Calculated properties

r2SCAN+rVV10 gives the reaction O-W(NtBu)2(NMe2)* + NH2 → O-W(NtBu)2(NMeCH2)* + NH3 (hydrogen abstraction by a radical; following O-H* + W(NtBu)2(NMe2)2 → O-W(NtBu)2(NMe2)* + HNMe2; the grafted W is bonded to one O of the surface) on α-cristobalite SiO2(101) with 4.9 single silanols per nm² (1.63 nm² cell) (remark: not checked against measurements; no other adsorption site was searched) a reactant adsorption energy (negative if bound) of -0.19 eV.

HSE06-D3(BJ)//r2SCAN+rVV10 predicts that the reaction Si-H* + Si(NMe2)4 → Si-Si(NMe2)3* + HNMe2 (ligand exchange on a hydrogen-ended surface) on Si(100)-2×1 slab with the dangling bond of every dimer atom saturated by one H (slab area 1.18 nm² per cell) (remark: not checked against measurements) has a reactant adsorption energy (negative if bound) of -0.69 eV, a reaction energy with reactants and products at infinite separation of -0.16 eV, a relative energy of the adsorbed product state before desorption (separated reactants = 0) of -0.56 eV and a ΔE for desorption of the volatile product of 0.39 eV.

HSE06-D3(BJ)//r2SCAN+rVV10 gives the reaction Ge-H* + SiH(NMe2)3 → Ge-NMe2* + SiH2(NMe2)2 (ligand's swap with surface hydrogen) on germanium (100)-(2×1) surface, dimer dangling bonds each saturated by one H (periodic surface cell, 1.28 nm²) (remark: not checked against measurements) an adsorption energy before reaction (negative if bound) of -0.72 eV, an energy of the separated products relative to the separated reactants of 0.56 eV, an overall reaction energy at the best site found, separated reactants to separated products of 0.48 eV, an energy change from separated reactants to products still adsorbed on the surface of -0.07 eV and an energy cost of desorbing the gaseous product from the surface of 0.63 eV.

rev-vdW-DF2//r2SCAN+rVV10 predicts that the reaction O-H* + Si(NCO)4 → O-Si(NCO)3* + HNCO (first ligand exchange) on hydroxylated α-Al₂O₃(0001) surface bearing 15.3 bridging OH per nm² (slab area 1.37 nm² per cell) (remark: not checked against measurements) has a reactant adsorption energy (negative if bound) of -0.83 eV, a reaction energy with reactants and products at infinite separation of -0.59 eV, a reaction energy ΔE at the best site sampled, with reactants and products at infinite separation of -0.99 eV, a relative energy of the adsorbed product state before desorption (separated reactants = 0) of -1.19 eV and a ΔE for desorption of the volatile product of 0.59 eV.